{"compound": "W", "space_group": "No. 229", "system": "under a constant hydrostatic pressure of 8 GPa, in shear on (112) along [-1-11], other stresses relaxed, stress and strain counted from the hydrostatic state", "method": "DFT-PBEsol", "shear component of the Cauchy stress at an imposed shear strain of 1.4% [GPa]": 2.42, "shear component of the Cauchy stress at an imposed shear strain of 3.5% [GPa]": 5.96, "shear component of the Cauchy stress at an imposed shear strain of 7% [GPa]": 11.2, "shear component of the Cauchy stress at an imposed shear strain of 10.5% [GPa]": 15.6, "shear component of the Cauchy stress at an imposed shear strain of 14% [GPa]": 18.4, "shear component of the Cauchy stress at an imposed shear strain of 17.5% [GPa]": 19.5}
{"compound": "hcp Ru (10-11)[1-210] symmetric tilt grain boundary containing Hf", "system": "one solute atom per 0.66 nm²", "method": "DFT-r2SCAN", "remark": "only its sign was checked against measurements", "solute-induced change in the work of separation per solute atom in the Rice-Wang model, lowest-energy site on either fracture surface (negative = embrittling) [eV]": -0.65, "ΔW_sep per unit area with the solute on its preferred fracture surface, at the most stable site [J/m2]": -0.16}
{"compound": "formation of the SiCl₂⁻ product ion from gas-phase SiCl₂(NH₂)⁻ by NH₂ loss", "method": "ωB97M-V//ωB97X-D3(BJ)", "remark": "not checked against measurements", "0 K dissociation energy [eV]": 3.88}
{"compound": "cyclo[CH(SiI₂)CHCHCHCH]* → Cp(ads) + SiI₂* on the Si-terminated (111) surface of CoSi₂", "method": "rev-vdW-DF2", "remark": "not checked against measurements", "reaction energy for separately adsorbed reactants and products [eV]": -0.01}
{"compound": "CaCuIn₂", "space_group": "No. 63", "system": "r2SCAN structure, axes a < c < b", "method": "r²SCAN+SOC", "(ρ₀λ)_a, constant mean free path [×10⁻¹⁶ Ω m²]": 16.4, "ρλ along the b axis at constant λ [×10⁻¹⁶ Ω m²]": 21.5, "ρ₀λ product along c (constant mean free path approximation) [×10⁻¹⁶ Ω m²]": 22.6, "ρλ (constant λ, from direction-averaged σ) [×10⁻¹⁶ Ω m²]": 19.8}
{"compound": "bare α-Al2O3(0001)", "system": "ordered monolayer of the amine C12H27N (R-NH2 → RNH2*, R = dodecyl), 3.41 molecules per nm², 2 per cell", "method": "rev-vdW-DF2", "remark": "this kind of calculation missed its lab check; such changes were mostly too negative", "work function shift relative to the uncoated surface, from the vacuum potential step in the absence of band bending [eV]": -2.34}
{"compound": "Hf3Ni2Si3", "space_group": "Cmcm", "system": "r2SCAN structure, axes a < b < c", "method": "r²SCAN+SOC", "ballistic conductance per unit area across the (111) plane [×10¹⁵ S/m²]": 0.344}
{"compound": "bare Co(0001)", "system": "I atom (bonded to 3 Co of the surface) of reacted EtI (split into C2H5 (on Co) and I (on Co)), coverage 1.19 per nm²", "method": "RPBE ΔSCF on r²SCAN+rVV10 geometries", "remark": "not checked against measurements; other products may be lower", "core-level I 3d5/2 binding-energy shift (relative to I bonded to C in gaseous EtI, after adding the adsorbate-free surface's work function) [eV]": -1.85}
{"compound": "In at the Σ11 symmetric tilt grain boundary of bcc Mo with boundary plane (332) and tilt axis [1-10]", "system": "one solute atom per 0.93 nm²", "method": "DFT-r2SCAN", "remark": "only its sign was checked against measurements", "change in Griffith work of interfacial separation per solute atom (Rice-Wang, negative if embrittling), solute kept at the site where cleavage finds it [eV]": -1.13, "segregation-induced change in ideal work of fracture per unit area, solute staying at its as-cleaved site [J/m2]": -0.19}
{"compound": "β-Si₃N₄", "system": "substitutional Ge impurity at the N site, charge -2, spin 1/2, on the N site with 3 Si at a mean 1.74 Å, about Cs symmetry, nucleus: N with 3 Si at 1.67 to 1.83 Å, 1.83 Å from the atom with the most spin, mean of 2 alike", "method": "r²SCAN on HSE06 geometries", "remark": "this charge is never the stable one", "e²Qq/h (¹⁴N) [MHz]": -1.78, "spin density integrated over the atom's Voronoi cell [electrons]": 0.101}
{"compound": "2-butyne adsorbed on α-cristobalite SiO2(101) with 4.9 single silanols per nm²", "system": "coverage 0.61 per nm², intact", "method": "r²SCAN+rVV10", "min. nonbonded d(C···H), C in adsorbate, H in surface [angstrom]": 2.12}
{"compound": "isolated neutral Ar–Pd diatomic system", "system": "lowest electronic state found, relative to the separate atoms", "method": "scalar-relativistic LDA", "remark": "not checked against measurements", "energy relative to the separated atoms at R = 0.6 Å [eV]": 853.8, "energy relative to the separated atoms at R = 0.7 Å [eV]": 512.3, "energy relative to the separated atoms at R = 0.8 Å [eV]": 301.0, "energy relative to the separated atoms at R = 0.9 Å [eV]": 179.8, "energy relative to the separated atoms at R = 1 Å [eV]": 110.7, "energy relative to the separated atoms at R = 1.1 Å [eV]": 69.92}
{"compound": "gas-phase dissociative ionization e⁻ + AlH2(OSiMe3) → AlH2 + OSiMe3⁺ (rearranged) + 2 e⁻", "method": "B2GP-PLYP-D3(BJ)//ωB97X-D3(BJ)", "remark": "not checked against measurements", "thermochemical onset at 0 K [eV]": 11.76}
{"compound": "Y2Al", "space_group": "Pnma", "system": "r2SCAN structure, axes b < a < c", "method": "DFT-PBEsol", "vF (Fermi-surface average) [×10⁵ m/s]": 2.58}
{"compound": "(11-20)-cut slab of B4 (wurtzite, P63mc) ZnO with 10 cationic layers and vacuum on both sides", "system": "with 1 HF taken up on each face per 29 Å² cell", "method": "one-shot HSE06 on r²SCAN+rVV10 orbitals and geometries", "remark": "not checked against measurements; sensitive to the arrangement of H; the k-mesh can miss a band edge", "electron affinity from the bulk CBM, averaged over both surfaces [eV]": 5.61}
{"compound": "pristine Pt(111)", "system": "reaction [C4H9S]* + Ru(tmm)(CO)3 → [C4H9S]Ru(tmm)(CO)2* + CO (Ru(tmm)(CO)3 = tricarbonyl(trimethylenemethane)ruthenium) at a full inhibitor layer of butanethiol (bound by BuSH → C4H9S* + ½ H2; 5.4 per nm²), less one molecule per cell,, 1.67 nm² cell", "method": "rev-vdW-DF2//r²SCAN+rVV10", "remark": "not checked against measurements; from a constrained structure, not a true saddle; the true top may be higher", "energy of the transition state with respect to the separated reactants [eV]": 2.18, "barrier height measured from the adsorbed state [eV]": 2.69}
{"compound": "polar orthorhombic (Pca21) ZrO₂ with Ce on 12.5% of the cation sites", "system": "(001) film at 0% biaxial strain, one quasi-random Zr28Ce4O64 cell, single domain, axis 1 the long one and 3 along the polarization as counted from fluorite", "method": "DFT-r2SCAN", "remark": "not checked against measurements", "elastic stiffness constant C11 [GPa]": 326, "elastic stiffness constant C22 [GPa]": 375, "elastic stiffness constant C33 [GPa]": 372, "elastic stiffness constant C23 [GPa]": 132, "elastic stiffness constant C13 [GPa]": 107, "elastic stiffness constant C12 [GPa]": 131}
{"compound": "gaseous SbF2Br⁻", "system": "doublet, anion of: bromodifluoroantimony", "method": "ωB97X-D3(BJ)", "mode 1 harmonic frequency (6 modes sorted low to high) [cm-1]": 54, "mode 2 harmonic frequency (6 modes sorted low to high) [cm-1]": 91, "mode 3 harmonic frequency (6 modes sorted low to high) [cm-1]": 152, "mode 4 harmonic frequency (6 modes sorted low to high) [cm-1]": 228, "mode 5 harmonic frequency (6 modes sorted low to high) [cm-1]": 460, "mode 6 harmonic frequency (6 modes sorted low to high) [cm-1]": 583}
{"compound": "AlCl₃/Si(100)-(2×1)-H (one H bonded to each dimer atom)", "system": "coverage 0.85 per nm², intact", "method": "r²SCAN+rVV10", "net Bader charge of the adsorbate [e]": -0.02, "ΔE_vac on adsorption [eV]": 0.66}
{"compound": "Al", "space_group": "No. 225", "system": "Hf substitutional", "method": "DFT-r2SCAN", "ΔV_rel, 216-site supercell [Å³]": 8.2, "minimum interatomic distance between the defect atom and Al [angstrom]": 2.86}
{"compound": "zinc-blende GaAs", "space_group": "F-43m", "system": "Ga on As's site, charge +1, spin 3/2, about Td symmetry, nucleus: Ga with 4 As at 2.45 to 2.47 Å, 6.21 Å from the atom with the most spin, mean of 12 alike", "method": "DFT-HSE06", "remark": "the ground state is unsure; the isotropic part lacks core polarization", "isotropic hyperfine parameter a(⁶⁹Ga) [MHz]": 8.84, "dipolar hyperfine coupling T(⁶⁹Ga) (A∥ = A_iso + 2T) [MHz]": 2.17}
{"compound": "unmodified HfO₂(001) in the monoclinic phase", "system": "ordered monolayer of the sulfonic acid C12H26O3S (R-SO3H → RSO3* + H*, R = dodecyl, H* on a surface anion), 3.79 molecules per nm², 1 per cell", "method": "rev-vdW-DF2", "remark": "not checked against measurements", "SAM formation energy per molecule vs the unfunctionalized surface and gas-phase precursor (negative if exothermic) [eV]": -3.79, "areal reaction energy ΔE/A (uncoated surface and gas as reference, ΔE < 0 favorable) [eV/nm²]": -14.4}
{"compound": "gaseous SbOF2", "system": "name: difluorooxoantimony", "method": "ωB97X-D3(BJ)", "Sb partial atomic charge (Hirshfeld) [e]": 0.70, "O partial atomic charge (Hirshfeld) [e]": -0.20, "Hirshfeld charge on each F atom [e]": -0.25, "Hirshfeld spin density on Sb": 0.06, "Hirshfeld spin density on O": 0.92, "Hirshfeld spin population on each F atom": 0.01}
{"compound": "polar Pca2₁ phase of Hf₀.₅Zr₀.₅O₂ with 6.25 cat.% Er and compensating vacancies on 1.56% of O sites", "system": "(001) film at -2% biaxial strain, one quasi-random Hf15Zr15Er2O63 cell", "method": "DFT-r2SCAN", "remark": "not checked against measurements", "average clamped static dielectric constant": 22.0, "static dielectric constant normal to the film at fixed strain": 24.4, "average high-frequency dielectric constant ε∞": 4.81, "static dielectric constant along the long a axis at fixed strain": 19.0, "κ along b (static, fixed strain)": 22.5, "static dielectric tensor component ε33 at fixed strain, with 3 along the polar axis c": 24.4}
{"compound": "Zn segregated to the Σ11 (113)[1-10] symmetric tilt GB in face-centred cubic Rh", "system": "1.19 solute atoms per nm²", "method": "DFT-r2SCAN", "remark": "this method missed its lab check", "segregation energy at the most favorable segregation site, referenced to the lowest-energy bulk Rh site (negative means segregation is favorable) [eV]": -0.13}
{"compound": "bare amorphous InGaZnO4", "system": "C atom (bonded to H and 2 C, and to Ga of the surface) of intact adsorbed MgCp2, coverage 0.86 per nm²", "method": "r²SCAN on r²SCAN+rVV10 geometries", "remark": "one small patch, and a learned potential made the glass; partly dissociated, with a bond stretched by over 18%; at best metastable, as a reacted form is lower", "net Bader charge of the carbon atom in the ground state [e]": -0.15, "Bader charge on C in the core-hole state, including the charge of the hole [e]": -1.28, "ΔN_Bader of the adsorbate (core-hole state minus ground state, overestimates charge transfer)": 0.24}
{"compound": "pyridine adsorbed on bare InP(110)", "system": "coverage 0.68 per nm², intact", "method": "rev-vdW-DF2//r²SCAN+rVV10", "remark": "the same calculation in r2SCAN+rVV10 missed its lab check", "Ead (negative values indicate attraction to the surface) [eV]": -1.13}
{"compound": "hydroxylated hexagonal La₂O₃(0001) surface at a coverage of 10.0 OH nm⁻²", "system": "surface O atom (bonded to 6 La; 3.2 Å below the surface's top heavy atom; one of 2 alike)", "method": "PBEsol ΔSCF on r²SCAN+rVV10 geometries", "remark": "its lab check passed, but had no case like this; one of several forms of this termination; the surface is metastable, as it has a lower form; a little less sure, as it converged slowly", "O 1s CEBE (vs. vacuum, calibrated to one measured line) [eV]": 532.09}
{"compound": "TS2 (Si–N hydrolysis by H2O, SiCN model cluster Si(OH)₃-NHCH₃, aqueous phase)", "system": "3 further explicit waters, in pure water, associative path; at this point: 2 H transfers", "method": "ωB97M-V/SMD//B3LYP-D4", "Wiberg bond order between the central Si and the leaving N": 0.43, "intrinsic atomic orbital (IAO) charge on the Si center [e]": 1.85, "net atomic charge of the leaving N from IAO population analysis [e]": -0.62}
{"compound": "amorphous Ga-Zn oxide (Ga:Zn = 1:1)", "system": "Zn atom (neighbours O at 1.88, 1.99 and 2.38 Å; nearest metal Ga at 3.11 Å; 1.89 Å from the defect) with the most spin in its sphere at an O vacancy (charge +1; the missing O was bonded to 1 Ga and 3 Zn; nearest metals Zn at 1.9 Å, Zn at 2.0 Å, Zn at 2.1 Å, Ga at 2.1 Å and Ga at 3.2 Å)", "method": "LAK on r²SCAN geometries", "remark": "not checked against measurements; a learned potential made the glass; the isotropic part lacks core polarization; this form is never the stable one in HSE06", "⁶⁷Zn Fermi contact coupling constant [MHz]": 376, "smallest-magnitude ⁶⁷Zn A-tensor principal component [MHz]": 365, "principal value of A(⁶⁷Zn) with the second-largest magnitude [MHz]": 367, "principal value of A(⁶⁷Zn) with the largest magnitude [MHz]": 394}
{"compound": "CH₃N(CH₃)CH₂C(CH₃)O adsorbed on the Ni/Si-terminated NiSi(111) surface", "method": "rev-vdW-DF2", "remark": "this method missed its lab check on binding energies", "adsorption free energy in the harmonic approximation at 200 °C and 10 Pa [eV]": -1.04, "adsorption free energy in the harmonic approximation at 300 °C and 10 Pa [eV]": -0.71, "adsorption free energy in the harmonic approximation at 400 °C and 10 Pa [eV]": -0.37}
{"compound": "the reaction CH3CH* + O* → CH2CH* + OH* on Ni(111)", "method": "harmonic transition-state theory on RPBE//rev-vdW-DF2", "log10(kf/s⁻¹) at 200 °C, per site at unit coverages": -0.8, "log10(kf/s⁻¹) at 300 °C, per site at unit coverages": 1.5, "log10(kf/s⁻¹) at 400 °C, per site at unit coverages": 3.2, "base-10 logarithm of the per-site reverse rate constant in s⁻¹ at 300 °C and unit coverages": 4.4}